First-principles data

compound  functional  remark  result
2D heterostructure In2Se3-oct/TeO₂  r2SCAN+rVV10  -  binding energy 13.48 meV/Å²; spacing 3.155 Å; interface dipole 0.064 eV
Cd₃Rh/amorphous ZrO₂ gate stack  r²SCAN  a learned potential made the glass; this method failed a lab check: effective work function on HfO₂  effective work function 3.873 eV
AgGaS₂(110)/AgAlS₂(110), lattice match 3  r2SCAN+rVV10 with dielectric-dependent hybrid r2SCAN band edges  this method missed its lab check  valence offset (film less substrate) 0.42 eV; conduction offset (film less substrate) -0.73 eV
Ta₂Co/4H-SiC(0001) Schottky junction  r2SCAN with HSE06 band edges  this method failed its lab check  electron barrier 1.82 eV; hole barrier 1.32 eV
Al(111) on a Hf-terminated SrHfO₃(010) substrate  r2SCAN+rVV10 with HSE06 band edges  -  electron barrier 1.96 eV
BeCo on amorphous HfO2  r²SCAN  a learned potential made the glass  work function of the parted electrode 4.205 eV; unrelaxed work of separation 3.325 J/m²
CaZrO₃(100)/Mo(110) interface  r2SCAN+rVV10  this method missed its lab check  electronic permittivity of the film along the normal 4.32
CoSi₂(110)/TaN(101̄1) [P6̄2m] interface  r2SCAN+rVV10  -  work of separation 3.18 J/m²; shortest distance across 1.76 Å; contact potential 0.89 eV